We ran r²SCAN+rVV10 on lutetium-doped tetragonal HfO$_2$ (space group P42/nmc) with Lu on 6.25% of its cation sites and compensating vacancies on 1.56% of its O sites (epitaxially strained to the (111) plane of the polar phase at +2% biaxial strain, in its own lowest-energy orientation, single Hf$_{30}$Lu$_2$O$_{63}$ SQS) (remark: the tetragonal cell is distorted, and is tetragonal only on average) and found that its cell volume normalised by the number of cation sites is 33.63 Å³ and its σ$_∥$ (mean in-plane stress, tensile positive) is 2.2 GPa.
When polar orthorhombic Hf$_{0.5}$Zr$_{0.5}$O$_2$ (space group Pca2₁) ((101) film, +3% biaxial strain, one Hf$_{16}$Zr$_{16}$O$_{64}$ SQS, lowest-barrier unconstrained switching path found, 32 f.u.) is calculated with r²SCAN+rVV10, the V‡ per cation site is 34.25 Å³ and the calculated bandgap (at the transition state) is 4.5 eV.